Simulation summary

formula; space group; case; theory; ħω_p (Drude) [eV]
strontium palladium silicide (SrPd2Si2); P4/nmm, tetragonal; wavelength: 633, thickness: 10; PBEsol, from the optical spectrum; 5.06
HfTi3CN3; Pm-3m; -; r2SCAN, from the optical spectrum; 6.46
lithium nickel germanide (LiNiGe2); Pbam, orthorhombic; wavelength: 800, thickness: 10; r2SCAN, from the optical spectrum; 2.79
lutetium bromide (Lu3Br8); P-3m1, trigonal; wavelength: 633, thickness: 10; r2SCAN+rVV10, from the optical spectrum; 1.82